First-principles data

When the hop of a single Ga impurity into an adjacent Mo vacancy in Mo in Im-3m (migration path of 2.73 Å, initial-to-final site vector (0.5, 0.5, 0.5) in crystal coordinates) is calculated with r2SCAN + a wind-force scattering model (remark: this method missed its lab check; its sign is often wrong in transition metals), the wind effective valence times resistivity, K, with the current parallel to the atomic jump (negative sign for a wind force along the electron flow) is 40 uOhm cm.